Calculated properties

1. Mg₃S₂Se (100) (space group No. 71), t_film = 9.3 Å: r²SCAN VBM depth below vacuum 5.12 eV
2. Al2CS (space group I-42d), (110) surface, 8.9 Å film: HSE VBM depth below vacuum 5.55 eV
3. KInO2 (space group P63/mmc), (11-20) surface, 8.3 Å film: GGA-PBEsol VBM depth below vacuum 4.20 eV
4. Ag₂CdSiS₄ (100) (space group No. 121), t_film = 11.0 Å: r²SCAN VBM depth below vacuum 6.33 eV
5. YAgSe₂ (001) (space group No. 19), t_film = 6.8 Å: EV93 VBM depth below vacuum 5.90 eV
6. Pt₂SSe₃, nanosheet: r²SCAN (remark: doubtful) VBM depth below vacuum 6.19 eV
7. CaHOAt (space group C2/m), (010) surface, 10.4 Å film: LAK VBM depth below vacuum 5.66 eV
8. RaF2 (space group Fm-3m), (110) surface, 6.7 Å film: HSE VBM depth below vacuum 7.35 eV
9. K₅H₄F (100) (space group No. 71), t_film = 7.8 Å: HISS VBM depth below vacuum 4.41 eV
10. Sr₂CdO₃ (001) (space group No. 71), t_film = 10.4 Å: r²SCAN VBM depth below vacuum 2.79 eV
11. Mg₂AgInS₄ (010) (space group No. 8), t_film = 10.1 Å: GGA-PBEsol VBM depth below vacuum 5.54 eV
12. RbIF (space group I4/mmm), (101) surface, 8.1 Å film: GGA-PBEsol VBM depth below vacuum 4.23 eV
13. CsScS₂ (11-20) (space group No. 160), t_film = 5.7 Å: MGGAC VBM depth below vacuum 4.18 eV
14. KBiSeTe (11-20) (space group No. 160), t_film = 6.6 Å: GGA-PBEsol VBM depth below vacuum 4.34 eV
15. LiBaP (11-20) (space group No. 194), t_film = 11.2 Å: PBEsol+D3(BJ) VBM depth below vacuum 3.06 eV
16. HgTeCl, nanosheet: r²SCAN VBM depth below vacuum 5.68 eV
17. In₄AlP₄As (100) (space group No. 119), t_film = 6.2 Å: HSE VBM depth below vacuum 5.46 eV
18. YAlO3 (space group Pnma), (001) surface, 5.2 Å film: HSE VBM depth below vacuum 6.58 eV
19. HgZnTe₂ (100) (space group No. 33), t_film = 7.7 Å: HISS VBM depth below vacuum 5.80 eV
20. MnAs₂F₁₂ (space group No. 2), nanosheet, 1-layer slab: HSEsol VBM depth below vacuum 10.13 eV
21. USbAsO₆ (space group No. 8), nanosheet, 2-layer-thick film: HSE06+D3(BJ) (remark: doubtful) VBM depth below vacuum 6.09 eV
22. LaVO4 (space group I41/a), (001) surface, 5.9 Å film: HSE VBM depth below vacuum 7.85 eV
23. K₆O₂Se (11-20) (space group No. 162), t_film = 3.4 Å: HSE VBM depth below vacuum 2.92 eV
24. AcOH (110) (space group No. 216), t_film = 8.3 Å: TM VBM depth below vacuum 4.19 eV